| compound | space group | case | theory | calculated Eg (direct) [eV] |
|---|---|---|---|---|
| monoclinic ordered Cd0.125Hg0.125Zn0.75Te | Cm | +1.5% uniaxial strain along [010] | DFT-r2SCAN | 1.059 |
| K2ZrPoO6 | Fm-3m | - | DSH | 3.084 |